Computed values

NbMoAl6 [C2/m] was studied in DFT-HSE06, where its calculated bandgap energy equals 0.0 eV.
the monoclinic Bi2FeO6Sn (010) surface [P21/c] (6.0 Å film) was studied in HSE12s, where its calculated bandgap energy equals 3.1 eV.
Within MS1, Pd substituting for Pt in PtB [R-3m] (1 in 14) (remark: doubtful: it includes the strain energy of another functional's geometry) is found to have a substitutional energy of 0.1 eV.
Within DFT-r2SCAN, the (110) surface of FeCo2Ni2 [I4mm] (3.5 Å film) is found to have a DOS near EF (about ±0.2 eV) of 0.884 states/eV per atom, a spin polarisation of the electronic states near the Fermi level of -68.01 % and a highest spin moment of any atom of 3.277 μ_B.
the tetragonal Rb4SSe (101) surface [P4/mmm] (13.5 Å film) was studied in DFT-HSE06, where its γ_surf equals 0.1 J/m^2.
A Sr_V center in D022 Al3V (1 in 9) was studied in DFT-r2SCAN, where its unit-cell parameter a equals 3.798 Å, its unit-cell parameter c equals 8.399 Å, its doped-site bond distance d_avg, averaged over the 12 nearest neighbours equals 2.902 Å and its relative change in volume per atom equals 4.866 %.
Within r2SCAN+rVV10, a v_Te^× center (site 3 of 4) in trigonal Mo3Se4Te4V [P3m1] (36-atom cell, from the pure elements) is found to have a defect formation energy of 2.7 eV.
monoclinic BaCd2Rb2SSe3 [Cm] was studied in AK13, where its calculated bandgap energy equals 3.1 eV.